MgC₂ (space group P4₂/mnm, #136) / GW (G₀W₀@PBE) / computed minimum direct energy gap 4.786 eV
LiRhS₂ (space group P3̄m1, #164) / DFT-LDA / ΔH_f -0.98 eV per atom
SnSi3 (space group Cm), on the lattice of GeSi3 / DFT-LDA (remark: doubtful: the gap is so narrow that the bands may be crossed or inverted) / computed minimum direct energy gap 0.274 eV
Mo₇Cu (space group P4/mmm, #123), lattice parameters set to Mo₇Ag values / DFT (PBEsol) / electronic density of states near the Fermi level (within about 0.2 eV) 0.900 states/eV per atom
Rb₂Cu₂HfS₄ (space group C222, #21), +3% strain along [001], no Poisson relaxation / PET-MAD-S 1.6 (machine-learned potential) / minimum optical phonon frequency ω_min at the Γ point (imaginary modes negative) 47.46 cm^-1
Li₃PSe₄ (space group I4̄2m, #121) / DFT (PBEsol) / ΔH_f -0.73 eV per atom
LiAlGe (space group F4̄3m, #216) / PET-OMAD-S (machine-learned potential) / incompressibility 59 GPa
CuSn₂ (space group Pnnm, #58) / r2SCAN-L (remark: doubtful: it includes the strain energy of another functional's geometry) / ΔH_f 0.14 eV per atom